Formula; Method; Remark; log10 of the high-pressure-limit rate constant in s⁻¹ at 200 °C; log10 of the high-pressure-limit rate constant in s⁻¹ at 300 °C; log10 of the high-pressure-limit rate constant in s⁻¹ at 400 °C
the gas-phase reaction As(NMe2)3 → AsH(NMe2)2 + MeN=CH2; transition-state theory on ωB97M(2)//PBE0-D3(BJ); not checked against measurements; -22.7; -16.3; -11.8
gas-phase reaction PbEt4 → PbHEt3 + C2H4; transition-state theory on CCSD(T)//ωB97M-V; not checked against measurements; -18.2; -12.8; -9.0
gas-phase reaction Zr(nPr)(NMe2)3 → ZrH(NMe2)3 + propene; transition-state theory on ωB97M(2)//PBE0-D3(BJ); not checked against measurements; -1.8; 0.8; 2.7
gas-phase reaction In(NEt2)3 → InH(NEt2)2 + EtN=CHMe; transition-state theory on ωB97M(2)//PBE0-D3(BJ); not checked against measurements; -3.6; -0.7; 1.4
gas-phase reaction Ti(NMe2)3(OEt) → TiH(NMe2)3 + MeCHO; transition-state theory on CCSD(T)//PBE0-D3(BJ); "not checked against measurements; the saddle lies below the separated products"; -12.2; -7.7; -4.6
the gas-phase reaction Al(OEt)3 → AlH(OEt)2 + MeCHO; transition-state theory on CCSD(T)//PBE0-D3(BJ); "not checked against measurements; the saddle lies below the separated products"; -5.7; -2.3; 0.1
gas-phase reaction Cu(OEt) → CuH + MeCHO; transition-state theory on ωB97M(2)//PBE0-D3(BJ); not checked against measurements; 1.6; 3.7; 5.1
gas-phase reaction AlH2Ph → AlH + C6H6; transition-state theory on r2SCAN-D4//PBE0-D3(BJ); not checked against measurements; -16.4; -11.1; -7.4
gas-phase reaction ZnMe(OiPr) → ZnMe(OH) + propene; transition-state theory on r2SCAN-D4//PBE0-D3(BJ); not checked against measurements; -12.6; -7.9; -4.6
gas-phase reaction P(NMe2)3 → PH(NMe2)2 + MeN=CH2; transition-state theory on r2SCAN-D4//PBE0-D3(BJ); not checked against measurements; -13.4; -8.6; -5.3
gas-phase reaction GaH2(OiPr) → GaH + iPrOH; transition-state theory on ωB97M(2)//PBE0-D3(BJ); not checked against measurements; -13.0; -8.3; -5.1
gas-phase reaction Te(NiPr2)2 → TeH(NiPr2) + iPrN=CMe2; transition-state theory on CCSD(T)//PBE0-D3(BJ); not checked against measurements; -6.1; -2.7; -0.3